Computed values

According to r²SCAN, the La-Co-Ga compound LaCo2Ga2 (I4/mmm, no. 139) has a largest atomic moment of 1.35 μB, a magnetisation of 0.00 T, a size of the spin polarisation at Fermi level of 0.0 % and a lead of parallel spins over the best other order of -77 meV per magnetic atom.
At the r²SCAN level, lutetium silver selenide (LuAgSe2) (R3m, no. 160) shows a volume of 26 Å³ per atom.
According to r²SCAN, barium palladium fluoride (BaPdF6) (R-3m, no. 166) has an energy to give off F2 of 3.99 eV per molecule and a mass that the first step gives off as F2 of 10.6 %.
At the r²SCAN level, copper palladium chromium sulfide (CuPdCr4S8) (F-43m, no. 216) shows a net magnetic moment of 0.7 μB per atom.